Electrons in Ta3O7F [Cmmm] was studied in HSE06 + SOC, where its maximum power factor per unit relaxation time (PF/τ) at 300 K equals 13 ×10¹⁰ W/(m K² s), its maximum power factor per unit relaxation time (PF/τ) at 600 K equals 34 ×10¹⁰ W/(m K² s) and its maximum power factor per unit relaxation time (PF/τ) at 900 K equals 54 ×10¹⁰ W/(m K² s).